Calculated properties

When a neutral Ru vacancy (VRu) in Ta-Ru-Co compound TaRuCo2 (space group I4/mmm, No. 139) (32-atom cell) is calculated with r2SCAN, the mean outward shift of the defect site's first shell of neighbours is -0.017 Å and the largest shift of a host atom is 0.104 Å. When NiNbO4 (space group I41md) is calculated with r2SCAN, the largest spin moment on one atom is 0.967 μB. When Rb-site Sr (SrRb) (site 2 of 2) in ordered Cs0.2Rb0.8I (space group R-3m, No. 166) (1 in 12) is calculated with PET-OMat-S+D3(BJ) (machine-learned potential), the substitution energy is 0.46 eV. We ran r2SCAN on the (010) surface plane of Hf-Ti-In compound Hf3Ti2In (space group Cmmm, No. 65) (13.2 Å film) and found that its mean distance to the nearest neighbour is 2.967 Å, its distance between the film's outermost nuclei is 11.02 Å and its shortest distance between two atoms is 2.918 Å. When a neutral Pd-on-Y antisite (PdY) (18-fold site) in YPd3AuB (yttrium palladium gold boride) (space group P-31m, No. 162) (36-atom cell, from the pure elements) is calculated with PET-MAD-S 1.6 (machine-learned potential), the formation energy is 2.80 eV. When VPd2NiGe2 (vanadium palladium nickel germanide) (space group P21/m, No. 11) is calculated with LDA, the density of states within about 0.4 eV of the Fermi level is 0.619 states/eV per atom. We ran PBEsol on the (010) surface of Ag2MnCr2S6 (space group C2/m) (10.2 Å film) and found that its electron affinity is 4.78 eV. When Sc3PdAl3Si2 (scandium palladium aluminum silicide) (space group P-62m, No. 189) is calculated with HSE06, the density of states within about 0.2 eV of the Fermi level is 0.311 states/eV per atom. We ran LDA on a slab cut parallel to the (100) plane of Mg-Sc-Zr compound MgScZr (about 8 Å thick, with Al for the outermost Mg) and found that its density of states within about 0.2 eV of the Fermi level is 1.212 states/eV per atom. When the (010) surface of Ba2CN2I2 (space group C2/m) (11.9 Å film) is calculated with r²SCAN+SOC (remark: doubtful: the cells may differ in a second way, such as a distortion that only some of them made, so their differences needn't come from the stated change), the ionization potential is 5.10 eV. We ran MACE-MPA-0 (machine-learned potential) on Sr2IrNiO6 (strontium iridium nickel oxide) (space group I4/m, No. 87) and found that its volume is 12.7 Å³/atom. When the Ca-Cu-Ga compound Ca3Cu2Ga9 (space group Immm, No. 71) is calculated with r²SCAN+SOC (remark: doubtful: it includes the strain energy of another functional's geometry), the formation energy is -0.43 eV/atom. When Sc-site Hf (HfSc) in Sc3GaO6 (scandium gallium oxide) (space group R-3, No. 148) (1 in 12) is calculated with r2SCAN, the lattice constant a is 8.786 Å, the lattice constant c is 10.28 Å, the mean distance from the doped site to its 6 nearest neighbours is 2.098 Å and the change in volume per atom is 0.828 %. We ran PET-MAD-S 1.6 (machine-learned potential) on a neutral Te-on-Zn antisite (site 7 of 7) in Zn7S2Te5 (space group R3m) (42-atom cell, from the pure elements) and found that its formation energy is 2.47 eV. When Ti6PtTe2 (space group P-62m) is calculated with PET-MAD-S 1.6 (machine-learned potential), the formation energy is -0.63 eV/atom. When Pt-site Bi (BiPt) (site 1 of 2) in TiPt3S8 (titanium platinum sulfide) (space group P-3m1, No. 164) (1 in 12) is calculated with rVV10, the density of states within about 0.4 eV of the Fermi level is 0.240 states/eV per atom. We ran PET-OMat-S (machine-learned potential) on a neutral Ba vacancy (VBa) in BaPd2PSb (space group I4/mmm, No. 139) (30-atom cell, from the pure elements) and found that its formation energy is 3.70 eV. We ran r2SCAN on CrB-type nickel monoboride and found that its lattice constant a is 2.917 Å, its lattice constant b is 7.310 Å and its lattice constant c is 2.964 Å. In experiments on it, a = 2.93 Å (oC8, on the paper's own axes). We ran BEEF-vdW on the (110) surface plane of Zr-Ni-In compound Zr2Ni2In (space group Cmmm, No. 65) (11.3 Å film) and found that its calculated band gap is 0.00 eV. When Y4Ni3RuGa (space group Cm) is calculated with mBEEF (remark: doubtful: it includes the strain energy of another functional's geometry), the formation energy is -0.52 eV/atom. When Sc2Cu2Hf2AsS7 (space group P1) (close pair) is calculated with r2SCAN (remark: doubtful), the interaction energy of the pair (negative for attraction) is -0.922 eV. When Ti-site Cr (CrTi) in TiPdGe (titanium palladium germanide) (space group P31m, No. 157) (1 in 9) is calculated with HSE06 (remark: doubtful: the cells may be in different spin or electronic states, so their differences needn't come from the stated change), the density of states within about 0.4 eV of the Fermi level is 0.366 states/eV per atom, the spin polarisation near the Fermi level is 7.82 % and the net spin moment of the cell is 2.06 μB. We ran PBEsol on a neutral Ca vacancy (VCa) in Ca2Nb3O8 (calcium niobium oxide) (space group C2/m, No. 12) (26-atom cell) and found that its density of states within about 0.4 eV of the Fermi level is 0.173 states/eV per atom. When CaPdAl2Ge (calcium palladium aluminum germanide) (space group Fmm2, No. 42) is calculated with LAK, the volume is 19.4 Å³/atom. When Rb substituting for K (14-fold site) in K3Sb2 (space group C2/c) (1 in 18) is calculated with PBEsol, the density of states within about 0.4 eV of the Fermi level is 0.680 states/eV per atom. We ran r2SCAN on the Mg-Mn-Sn compound MgMnSn (space group P4/nmm, No. 129) and found that its lattice constant a is 4.307 Å and its lattice constant c is 6.858 Å. We ran rev-vdW-DF2 on a 2D slab of ordered MoS1.5Te0.5 (remark: doubtful) and found that its electron affinity is 4.81 eV. When the Hf-Au-Ag compound HfAuAg (space group I4mm, No. 107) is calculated with vdW-DF3-opt2, the density of states within about 0.4 eV of the Fermi level is 0.484 states/eV per atom. We ran PBEsol on the (100) surface of Pb5SSe2Te2 (space group I4mm) (9.3 Å film) and found that its electron affinity is 3.86 eV. When Hf3Se2 (hafnium selenide) (space group I4/mmm, No. 139) is calculated with optB88-vdW, the density of states within about 0.2 eV of the Fermi level is 0.328 states/eV per atom. We ran MACE-MPA-0 (machine-learned potential) on a neutral Ag vacancy (VAg) (site 3 of 4) in Ag-Al compound Ag3Al (space group P4/mmm, No. 123) (32-atom cell, Al-rich) and found that its formation energy is 0.57 eV. We ran r2SCAN on the (110) surface of Hg2SeTe (space group I-42d) (9.0 Å film) and found that its electron affinity is 4.42 eV.